When Sc4SiSe2S (Pmmm) is calculated with OFR2, the calculated band gap is 0.00 eV. When Fe2Co2Si (R-3m) is calculated with PET-OMat-S (machine-learned potential), the bulk modulus is 191 GPa. When NbFe2Al (P4/mmm) is calculated with HSE06 hybrid DFT, the calculated band gap is 0.00 eV. We ran HLE17 on chromium sulfide chloride (P3m1) (at a pressure of 2 GPa) and found that its net magnetic moment is 1.00 μB/atom.